First-principles data

amorphous mixed oxide of indium, gallium and zinc in the atomic proportions 1:4:1, Zn atom (bonded to 5 O; 3.76 Å from the defect) at an O vacancy holding one H (charge +1; as H on metal; the missing O was bonded to 1 In and 2 Ga; nearest metals Ga at 1.8 Å, Ga at 1.9 Å, In at 2.4 Å, Ga at 3.2 Å and Ga at 3.5 Å)
functional: r2SCAN meta-GGA
remark: such values missed their lab check; a learned potential made the glass
C_Q(⁶⁷Zn): 16.2 MHz
electric-field-gradient (EFG) asymmetry η: 0.75

amorphous mixed oxide of indium, gallium and zinc in the atomic proportions 3:1:1, O atom (bonded to 1 In and 2 Ga; 2.79 Å from the defect) at an O vacancy holding one H (charge +1; as H on metal; the missing O was bonded to 2 In and 1 Ga; nearest metals Ga at 1.8 Å, In at 2.1 Å, In at 2.6 Å, In at 3.2 Å and In at 3.7 Å)
functional: HSE06 on r²SCAN geometries
remark: such values missed their lab check; a learned potential made the glass
oxygen-17 quadrupolar coupling C_Q: 3.90 MHz

Ga2O3 (amorphous), O atom (bonded to 3 Ga; 2.84 Å from the defect) at an O vacancy holding one H (charge -1; as H on metal; the missing O was bonded to 3 Ga; nearest metals Ga at 1.5 Å, Ga at 1.7 Å, Ga at 2.0 Å, Ga at 3.1 Å and Ga at 3.3 Å)
functional: r2SCAN meta-GGA
remark: such values missed their lab check; a learned potential made the glass; metals trap two of the electrons
oxygen-17 quadrupolar coupling C_Q: 5.00 MHz
electric-field-gradient (EFG) asymmetry η: 0.63

(110) face of silicon with every top atom singly terminated by hydrogen and a subsequent HCl loading of 2.4 nm⁻², recoil ejection of SiHCl2 from the surface, kick along the outward normal to the group SiHCl2 as a whole, which has 1 Si-Si bond to the surface and whose Si lies 1.19 Å below the highest atom, 1.25 nm² cell at 0 K, one trajectory after a recoil of 6.352 eV, the departing fragment being the kicked atoms with any ligands that hung on them, less any that have broken away
functional: r²SCAN molecular dynamics
F_restore on the departing fragment, t = 145.99 fs: 1.69 eV/Å
F_restore on the departing fragment, t = 187.79 fs: 1.69 eV/Å

α-cristobalite SiO2 (101) with silanol number α_OH = 4.9 nm⁻² (single silanols), C atom (in C13H17O4Zr; bonded to H, O and 2 C; one of 2 alike) of the adsorbed product of the step O-Zr(MeCp)2(OMe)* + O3 → O-Zr(MeCp)(OMe)(MeCpO3)* (earlier: Zr(MeCp)2Me(OMe) binds at O-H and loses Me as CH4), adsorbate coverage of 0.61 per nm²
functional: r²SCAN+rVV10
remark: the product may have lower forms
bonded C–H distance: 1.09 angstrom
bonded C–O distance: 1.44 angstrom
shortest C–C bond length: 1.50 angstrom
longest C–C bond: 1.56 angstrom
vertical distance above the highest heavy atom of the adsorbate-free surface: 1.8 angstrom

SiF(OCH3)3 + CH3OH → Si(OCH3)4 + HF (gas-phase protonolysis)
functional: PW6B95-D3(BJ)//ωB97X-D3(BJ)
298 K reaction enthalpy: 38.5 kJ mol⁻¹

amorphous mixed oxide of indium, gallium and zinc in the atomic proportions 1:3:6, O atom (bonded to 1 Ga and 2 Zn; 3.61 Å from the defect) at interstitial H (charge -1; as a hydroxyl; nearest metals Zn at 2.4 Å, Ga at 2.4 Å, Ga at 2.6 Å, Ga at 2.8 Å and Zn at 3.1 Å)
functional: HSE06 on r²SCAN geometries
remark: such values missed their lab check; a learned potential made the glass; metals trap two of the electrons, and in HSE06 such forms are almost never as stable as charge +1
oxygen-17 quadrupolar coupling C_Q: 4.30 MHz

NiF2 (110), reaction Ni* + 2 F* + 2 pyridine(g) → Ni vacancy + NiF2(py)2(g) (py = pyridine) at a top Ni atom (originally bonded to 5 F), A = 1.20 nm² per surface cell
functional: r²SCAN+rVV10
remark: not checked against measurements; a structure isn't fully relaxed; another spin state is close in energy
ΔE_rxn per atom removed (overall reaction): 2.70 eV

an extra Sn atom in amorphous Zr2Al2O7, charge +2, mean over cells' lowest sites
functional: r2SCAN meta-GGA
remark: this method missed its lab check; a learned potential made the glass
minimum interatomic distance to Sn: 2.09 angstrom

C dangling bond (backed by three Si) with added NH2 near the interface of Al2O3 on 4H-SiC(0001), 4H-SiC(000-1) C-face/Al2O3, interface no. 2, 1.1 Å on the semiconductor side
functional: HSE06 hybrid DFT
remark: one site in one model; the passivant also bonds to other atoms; its depth differs with its charge
total spin magnetic moment (q = 0): 0.00 μ_B

reaction Hf(MeCp)N* → Hf(MeCp)* + N* on Hf/N-terminated HfN(100)
functional: r²SCAN+rVV10//rev-vdW-DF2
remark: the same calculation in rev-vdW-DF2 missed its lab check; the saddle has no imaginary mode on a rigid slab
E_TS − E_IS, with the adsorbed reactant as initial state: 2.78 eV

N2H4 adsorbed on Ir(111) precovered with 1.9 (Cp) per nm², 1.61 nm² cell
functional: rev-vdW-DF2
remark: the layer has a lower arrangement that the search missed
closest N(ads)–Ir(surf) contact: 2.14 angstrom
N–H bond length in the adsorbate: 1.03 angstrom
r(N–N) within the adsorbate: 1.45 angstrom

gallium zinc oxide (amorphous, 1 Ga per 1 Zn), Ga atom (neighbours O at 1.84, 1.85, 1.85 and 1.89 Å; nearest metal Zn at 3.19 Å; 4.93 Å from the defect) at an O vacancy holding one H (charge 0; as H on metal; the missing O was bonded to 1 Ga and 3 Zn; nearest metals Zn at 1.8 Å, Zn at 1.9 Å, Ga at 1.9 Å, Ga at 2.9 Å and Zn at 3.0 Å)
functional: LAK on r²SCAN geometries
remark: a learned potential made the glass; it may ionize in a larger cell; this form is never the stable one in HSE06
s-orbital spin population in the atom's PAW sphere: 0.008 electrons
p-projected spin density integrated over the atomic PAW sphere: 0.004 electrons
d-orbital spin population in the atom's PAW sphere: 0.001 electrons

cubic boron monoarsenide in F-43m, As-site vacancy, spin-polarized, total moment 1 μB at charge state 0 and 0 μB at charge state -1
functional: r2SCAN meta-GGA
remark: the same atoms are lower as another defect; the spin is unsure; may be a broken-symmetry spin state; such values missed their lab check
energy released on relaxing charge state 0 from the equilibrium geometry of charge state -1 to its own: 0.06 eV
electron–phonon coupling strength (Huang–Rhys factor) in charge state 0, from the geometry of charge state -1: 2.1
energy of the effective phonon mode at charge 0, 1D configuration coordinate for the 0/-1 transition: 27 meV
energy released on relaxing charge state -1 from the equilibrium geometry of charge state 0 to its own: 0.06 eV
electron–phonon coupling strength (Huang–Rhys factor) in charge state -1, from the geometry of charge state 0: 2.1
energy of the effective phonon mode at charge -1, 1D configuration coordinate for the 0/-1 transition: 27 meV

RuAl in Pm-3m, Ti-H pair (Ti on Al's site and interstitial H), CsCl type structure, 108-site supercell, 3.47 Å apart, sharing 1 host neighbour, H beside 2 Ru and 2 Al
functional: PBEsol on rescaled r²SCAN geometries
remark: not checked against measurements
E_bind (> 0 attractive, < 0 repulsive): 0.000 eV

Au in Fm-3m, free-standing 0.71 nm thick (111) film, 3 atomic layers, with 6.8 O atoms/nm² adsorbed in an ordered layer on the top face, 300 K, current along [1-21]
functional: PBEsol + non-self-consistent spin-orbit coupling on rescaled r²SCAN geometries
remark: not checked against measurements; partly reconstructed from the ideal cut
ballistic conductance divided by width (G_b/W): 5.01 G₀/nm
ballistic conductance per unit area: 0.549 ×10¹⁵ S/m²
area-normalized ballistic conductance relative to bulk: 0.621
conductivity normalised by its bulk value at the same constant τ: 0.468
ballistic conductance normalized to the clean-film value in the same crystallographic direction: 0.596

bare monoclinic ZrO2(-111), Si atom (bonded to 2 H and 2 Cl, and to O of the surface) of intact adsorbed SiH2Cl2, coverage 0.75 per nm²
functional: HSE06 ΔSCF on r²SCAN+rVV10 geometries
remark: not checked against measurements; at best metastable, as a reacted form is lower
Si 2p3/2 core-level shift (CLS) referenced to Si with 2 H and 2 Cl neighbors in the free SiH2Cl2 molecule: -1.84 eV

zirconium disilicide in Cmcm, O interstitial migration, [010] direction, where diffusivity is lowest
functional: RPBE + harmonic transition-state theory on rescaled r²SCAN geometries and vibrations
remark: not checked against measurements; an unconverged hop may be higher; most of the impurity would be trapped at vacancies, so a measured diffusivity would be lower
log10 of the diffusion coefficient in m²/s at 100 °C: -22.8
log10 of the diffusion coefficient in m²/s at 400 °C: -15.5
log10 of the diffusion coefficient in m²/s at 800 °C: -12.2
diffusion activation energy Q (from the slope of the Arrhenius plot at 400 °C): 1.21 eV
log₁₀[D₀/(m² s⁻¹)] at 400 °C: -6.5

Al,H-codoped polar orthorhombic ZrO2 (Pca2₁) with Al on 6.25% of cation sites and H on 3.12% of anion sites, stress-free, Zr30Al2O62H2 SQS supercell, one configuration
functional: DFT-LDA
one third of the trace of the static dielectric tensor at fixed strain: 24.8
low-frequency dielectric constant along [100], the long axis, at constant strain: 20.5
κ along b (static, fixed strain): 26.6
low-frequency dielectric constant along [001], the polar axis, at constant strain: 27.4

substitutional N on the O site near the interface of SiO2 on the polar faces of GaN, 0.7 Å deep in a-SiO2 on Ga-face GaN (0001), interface 1, 2 Ga + 1 Si neighbours
functional: TASK
remark: one site in one model; one charge is only metastable; the same calculation in HSE06 missed its lab check
ε(+1/0) − E_VBM, GaN: -0.06 eV

aqueous HF2⁻ + SiH2(GeH3)-GeH3 (SiGe cluster model), fourth transition state of Si-Ge bond cleavage, 6 further explicit waters, etchant at 1 mol/L, associative path; at this point: H transfer
functional: B3LYP-D4/C-PCM
internuclear distance of the scissile Si–Ge bond to the leaving group: 6.728 angstrom
imag. freq. (abs. value): 882 cm^-1

bare W(110) surface, surface W atom (bonded to 10 W, and to C and Zn of the adsorbate; 0.2 Å above the adsorbate-free surface's top heavy atom) beside intact adsorbed ZnEt2, adsorbate coverage of 0.88 per nm²
functional: r²SCAN ΔSCF on r²SCAN+rVV10 geometries
remark: its lab check passed, but had no case like this; at best metastable, as a reacted form is lower
BE(W 4f7/2) relative to the Fermi edge with single-line experimental calibration: 31.20 eV
tungsten 4f7/2 core-electron binding energy shift (ΔCEBE) from the same level in the substrate: -0.19 eV
initial-state contribution to the W 4f7/2 core-level shift relative to the substrate peak: -0.09 eV
final-state component of the W 4f7/2 CLS (referenced to the substrate line): -0.10 eV

4H-carborundum in P63mc, substitutional S on the C site paired with a C antisite on the Si site, 4H polytype, charge +1, spin 1/2, on the hexagonal site of C and the quasi-cubic site of Si, about Cs symmetry, nucleus: C with 1 C at 1.56 Å and 3 Si at 1.89 to 1.96 Å, 1.56 Å from the atom with the most spin, mean of 2 alike
functional: r²SCAN on HSE06 geometries
remark: in a test radical the isotropic part was over 25% off the all-electron value
¹³C Fermi contact term a: -13.7 MHz
anisotropic ¹³C HFC A_aniso (A∥ = A_iso + 2A_aniso): 1.40 MHz

bare Rh(111) surface, surface Rh atom (bonded to 9 Rh, and to O of the adsorbate; 0.1 Å above the adsorbate-free surface's top heavy atom) beside intact adsorbed SiMe3(OH), adsorbate coverage of 1.01 per nm²
functional: RPBE ΔSCF on r²SCAN+rVV10 geometries
remark: its lab check passed, but had no case like this
BE(Rh 3d5/2) relative to the Fermi edge with single-line experimental calibration: 306.98 eV
rhodium 3d5/2 core-electron binding energy shift (ΔCEBE) from the same level in the substrate: -0.24 eV

amorphous HfO2 with 6.7 F per nm², surface Hf atom (bonded to 7 O, and to Cl of the adsorbate; 3.8 Å below the adsorbate-free surface's top heavy atom) beside intact adsorbed BCl3, coverage 0.84 per nm²
functional: HSE06 ΔSCF on r²SCAN+rVV10 geometries
remark: its lab check passed, but had no case like this; one small patch, and a learned potential made the glass; the surface is metastable, as it has a lower form; less sure for a transition metal in a compound
hafnium 4f7/2 core-electron binding energy shift (ΔCEBE) from the same level in the substrate: 0.71 eV

bare wurtzite ZnO(10-10), surface Zn atom (bonded to 3 O, and to F of the adsorbate; 0.1 Å above the adsorbate-free surface's top heavy atom; Zn-O 1.93 to 2.06 Å, Zn-adsorbate F 1.86 Å; one of 2 alike) beside reacted NF3 (split into FN (on O) and 2 × F (on Zn)), coverage 0.75 per nm²
functional: r²SCAN ΔSCF on r²SCAN+rVV10 geometries
remark: its lab check passed, but had no case like this; other products may be lower
zinc 2p3/2 core-electron binding energy shift (ΔCEBE) from the same level in the substrate: 0.21 eV
initial-state contribution to the Zn 2p3/2 core-level shift relative to the substrate peak: -0.08 eV
final-state component of the Zn 2p3/2 CLS (referenced to the substrate line): 0.29 eV

diamond-cubic germanium in Fd-3m, O interstitial paired with a substitutional P atom, at the measured lattice, charge +1, Cs symmetry, local vibrational mode: the 3rd highest of 4
functional: DFT (PBEsol)
harmonic mode frequency ω (64-site supercell, Brillouin zone sampled at one point): 370 cm^-1

elementary step AlHCl2* → AlCl2* + H* on D0₂₃-type ZrAl3(110) with Al termination
functional: r²SCAN+rVV10//rev-vdW-DF2
remark: this method puts whole depositions too far uphill
ΔE_r (each adsorbed species calculated separately): 0.20 eV

pristine Ta(110), band of the skeletal bend at CH bonded to two C and two Ta (mixed with the skeletal bend at Ta bonded to two C and 10 Ta; the higher in wavenumber of 2 such; one mode per cell) at the reacting site after the step RuCp2 → Ru(C5H5)* + C5H5*, A_cell = 1.2 nm²
functional: r²SCAN+rVV10
remark: the product may have lower forms
band composition (share of the assigned motion): 53 %

amorphous In-Ga-Zn oxide (In:Ga:Zn = 4:2:3), O atom (neighbours In at 2.08 Å (which has 5 O), Zn at 2.17 Å (4 O), In at 2.17 Å (5 O), In at 2.23 Å (6 O); 2.51 Å from the defect) at an O vacancy (charge 0; the missing O was bonded to 1 In, 1 Ga and 2 Zn; nearest metals Ga at 1.5 Å, Zn at 1.7 Å, Zn at 2.1 Å, In at 2.4 Å and Zn at 3.4 Å)
functional: LAK on r²SCAN geometries
remark: such values missed their lab check; a learned potential made the glass; the sign means little, as η is near 1
oxygen-17 quadrupolar coupling C_Q: 2.04 MHz
electric-field-gradient (EFG) asymmetry η: 0.93

alpha-aluminum(III) oxide, O self-interstitial paired with substitutional Hf on the Al site, q = -1, point group C1
functional: RPBE at r²SCAN's lattice
⟨d(O–Al)⟩ (defect O, 2 neighbors, 80-site cell, 1 k-point): 1.911 angstrom

amorphous phase of Si2N2O, reaction Si-N + H2S → Si-SH + H-N of one molecule with one Si-N bond, attack on Si bonded to 1 O and 3 N, at one 1.72 Å bond chosen for a low-energy TS, the leaving N linking 3 Si with angles of 87° and 122° to that bond
functional: r²SCAN on r²SCAN+rVV10 geometries
remark: barely checked against measurements; a learned potential made the glass; probably about 0.2 eV too low, to judge by coupled cluster on molecules; the attacked bond doesn't fully break
transition state energy E_TS (referenced to the free gas and pristine glass): 1.63 eV
E_a (from the molecule's lowest state next to the bond): 0.87 eV